When trigonal PbSi5C3Ge3 [P3m1] is calculated with DFT (PBE), the volume is 17.3 Å³ per atom.
When Co3Ni4Ge4 [P3m1] (+1% biaxial strain in the (11-20) plane, other dimensions held) is calculated with DFT (PBEsol), the density of states within about 0.4 eV of the Fermi level is 0.865 states/eV per atom, the energy relative to the unstrained cell is 3.025 meV/atom and the mean in-plane stress, positive in tension is 3.932 GPa.
We ran r2SCAN meta-GGA on hexagonal ReMoS4 [P-6m2] and found that its density of states within about 0.2 eV of the Fermi level is 0.398 states/eV per atom, its spin polarisation near the Fermi level is 60.63 % and its largest spin moment on one atom is 0.754 μB.
When hexagonal Ba2KPCl2 [P-6m2] is calculated with PET-OMat-S (machine-learned potential) (remark: without LO-TO splitting), the top optical phonon is 308 cm⁻¹.
We ran SevenNet-l3i5+D3(BJ) (machine-learned potential) on rutile titanium(IV) oxide [P42/mnm] and found that its energy relative to the P3121 structure is -123.1 meV/atom.
We ran PET-MAD-S 1.6 (machine-learned potential) on PtZnSe2 [C2/m] and found that its bulk modulus is 54 GPa.
When unstrained CsCdF3 (perovskite (cubic), Pm-3m) is measured, the density is 5.639 g/cm³ (298 K, X-ray). We ran r2SCAN meta-GGA on cubic perovskite CsCdF3 [Pm-3m] (+1% biaxial strain in the (001) plane) and found that its density is 5.483 g/cm³, its mean distance to the nearest neighbour is 2.433 Å, its shortest distance from Cd to its first shell of neighbours is 2.228 Å, its longest distance from Cd to its first shell of neighbours is 2.266 Å and its strain normal to the (001) plane is -0.688 %.
We ran DFT-LDA on tetragonal tantalum diarsenide [I4/mmm] and found that its density of states within about 0.2 eV of the Fermi level is 0.441 states/eV per atom and its mean Fermi velocity is 8.983 10⁵ m/s.